Calculated properties

Pd4AuSn in C2/m, +1.5% uniaxial strain along [001], other dimensions held; SOGGA; density of states within about 0.2 eV of the Fermi level: 0.428 states/eV per atom; energy relative to the unstrained cell: 2.660 meV/atom; uniaxial stress, positive in tension: 3.564 GPa
rhombohedral Ga3AlP2As2 in R3m, rhombohedral, +2% (11-20) biaxial strain; DFT-PBEsol; computed smallest direct gap: 0.748 eV